The (0001) facet of Li2Cd2O3 in R-3m was studied in r²SCAN, where its γ_surf equals 0.63 J/m2.
Within HSE06, K3La(PO4)2 in P21/m is found to have a calculated E_gap of 6.83 eV.
Within r²SCAN, the (101) facet of Sr3Pd4Sb4 in Immm is found to have an electron work function of 2.52 eV.
Zn3Bi4Sb2 in P-1 was studied in r²SCAN+rVV10, where its volume per atom equals 27.5 Å³ per atom.